First-principles data

Formula	Case	Method	Remark	Result
gas-phase dissociative electron attachment e⁻ + ZrCl4(NCMe) → ZrCl3(NCMe)⁻ + Cl	NCMe: acetonitrile	r2SCAN-D4//ωB97X-D3(BJ)	not checked against measurements	thermochemical reaction threshold ΔE(0 K) 2.78 eV
bare Cu(111)	reaction Hf(NEtMe)4 → C12H31HfN4* + H* (by C-H scission; Hf(NEtMe)4 = tetrakis(ethylmethylamido)hafnium), 1.48 nm² cell	RPBE//r2SCAN+rVV10	not checked against measurements	reaction energy to the adsorbed products, relative to the separated reactants 1.85 eV
gas-phase electron-impact dissociative ionization BF2Cl + e⁻ → Cl⁺ + BF2 + 2e⁻	-	B2GP-PLYP-D3(BJ)//ωB97X-D3(BJ)	not checked against measurements	thermochemical reaction threshold ΔE(0 K) 18.02 eV
W (110), bare	reaction Hf(NMe2)4 → Hf(NMe2)3* + NMe2* (Hf(NMe2)4 = tetrakis(dimethylamido)hafnium) at a full inhibitor layer of trimethoxy(propyl)silane (bound by Si(nPr)(OMe)3 → SiC5H13O2* + CH2O* + ½ H2; 2.0 per nm²), 1.48 nm² periodic slab, gas held at 10 Pa	transition-state theory on rev-vdW-DF2//r2SCAN+rVV10	not checked against measurements; the inhibitors move aside, over an unknown barrier; with estimated vibrations	log10 k_fwd (k_fwd in s⁻¹, adsorbed reactant) at 250 °C -9.1
a-In-Zn-O (cation ratio In:Zn = 1:3)	O atom (neighbours Zn at 1.92 Å (which has 4 O), In at 2.23 Å (6 O), In at 2.24 Å (5 O), In at 2.38 Å (6 O)), no defects, quench #2, broadening = 1 eV, energy calibrated to expt. ZnO peak	r2SCAN with a full core hole	such values missed their lab check; a learned potential made the glass	oxygen K-edge photoabsorption onset (defined by σ reaching 0.25 Mb) 531.58 eV; O K-edge XAS intensity-weighted average energy (IWAE, 528–548 eV) 538.06 eV; oxygen K-edge absorption peak energy (1st of 2 peaks) 533.2 eV; O K-edge absorption peak energy (2nd of 2 peaks) 538.0 eV
gaseous Nb(NtBu)Cl2⁺	singlet, cation of: (tert-butylimido)dichloroniobium	ωB97X-D3(BJ)	-	zero-point energy 3.546 eV
the gas-phase dissociative electron attachment e⁻ + Me2CO → CH3CO⁻ + CH3	parent molecule: acetone	r2SCAN-D4//ωB97X-D3(BJ)	not checked against measurements	thermochemical reaction threshold ΔE(0 K) 3.03 eV
NH2/NH-terminated β-Si3N4(0001) (6.0 NH2/nm², 6.0 NH/nm²)	etch step (*N)2GeF2 + H2O(g) → (*N)GeF2(OH) + *NH (H2O breaking the Ge-N back bond; once the site has reacted with 1 HF; Ge in place of the reacting Si atom; the site also has a dative bond to *NH2), cell area 1.50 nm²	r2SCAN+rVV10	charges from the smooth valence density	Bader charge of the reacting N atom at the transition state -2.09 e; Bader charge of the reacting Ge atom at the transition state 2.44 e; Bader charge of the reacting O atom at the transition state -1.29 e; Bader charge of the reacting H atom at the transition state 0.55 e